{"compound": "Al on the Mo site at the (103)[010] symmetric tilt grain boundary in C11b MoSi₂", "system": "solute coverage of one atom per 0.99 nm²", "method": "RPBE", "remark": "not checked against measurements", "segregation energy from a substitutional site in bulk MoSi2 (negative if bound) (most stable site) [eV]": -0.55}
{"compound": "Mn substituting for Mo at the coincidence interface of tetragonal MoSi2(110) with O-terminated α-quartz SiO2(0001)", "system": "substituting on the most compressed Mo site, one solute atom per 1.59 nm², matched at 9:7 surface cells, rotated by 19°, SiO2 strained by 4.4% and 4%", "method": "DFT (r2SCAN)", "remark": "not checked against measurements; an idealized interface, with no sites tried inside the SiO2; the partner has distorted", "segregation energy from a substitutional site in bulk MoSi2 (negative if bound) [eV]": -1.04}